Calculated properties

MgSr<sub>2</sub>H<sub>6</sub> (space group P-3m1, No. 164), Er at the Sr position (Er<sub>Sr</sub>), chemical potentials set by the host's decomposition products / r2SCAN with HSE06 band edges (remark: further charges may be stable) / defect formation energy at the valence band maximum (q = +1) -1.48 eV / defect formation energy at the valence band maximum (q = 0) 1.59 eV / defect formation energy at the valence band maximum (q = -1) 5.83 eV
Zn<sub>2</sub>Ge<sub>2</sub>AsP<sub>3</sub> (space group C2, No. 5), Er at the Zn position (Er<sub>Zn</sub>), growth conditions giving the lowest defect formation energy / r2SCAN with HSE06 band edges / defect formation energy at the valence band maximum (q = +1) 1.74 eV / defect formation energy at the valence band maximum (q = 0) 3.29 eV / defect formation energy at the valence band maximum (q = -1) 5.09 eV / defect formation energy at the valence band maximum (q = -2) 7.13 eV / defect formation energy at the valence band maximum (q = -3) 9.06 eV